First-principles data

Ir<sub>2</sub>O<sub>8</sub>Sb<sub>3</sub> [Cc], spin polarisation off by r2SCAN+rVV10 → formation energy -1.17 eV per atom
Mg<sub>3</sub>NbO<sub>5</sub> [C2/m] by DFT-r2SCAN → formation energy -2.89 eV per atom
CO<sub>2</sub>Ti<sub>6</sub> [P-31m] by DFT-r2SCAN → elastic shear modulus 80 GPa, Young's modulus E 212 GPa
BiKO<sub>6</sub>OsSc(11-23) slab [R3] by DFT-r2SCAN (remark: may be polar) → surface energy σ 1.03 J/m2
beryllium diboride [Cmcm] by DFT-r2SCAN → D<sub>calc</sub> 2.21 g/cm³, cohesion energy 5.50 eV per atom, DOS at E<sub>F</sub> 0.076 per eV per atom; vs experiment: BeB2 (phase not stated): density 2.42 g/cm³ (pycnometry)
Br<sub>9</sub>K<sub>2</sub>Ta<sub>3</sub> [C2/m] by HSEsol → formation energy -1.31 eV per atom
Be<sub>2</sub>PdSc(3 3 1) slab [Fm-3m] by DFT-r2SCAN → electron work function 3.03 eV
Bi<sub>2</sub>Sb<sub>2</sub>Se<sub>3</sub> [R-3m] by r2SCAN+D4 → elastic shear modulus 19 GPa, Young's modulus E 48 GPa
B<sub>5</sub>Be<sub>4</sub>H<sub>24</sub>Li(0 0 1) slab [P-4] by DFT-r2SCAN → surface energy σ 0.06 J/m2
NaCd4BiAs4 [P2/m], (001) surface by r2SCAN+rVV10 → surface energy σ 0.56 J/m2
AsCs<sub>5</sub>I<sub>3</sub>K [C2/m] by DFT-r2SCAN → volume 53.8 Å^3/atom
lithium indium diselenide [P-4m2] by DFT-r2SCAN → magnetization M 0.00 μ_B/atom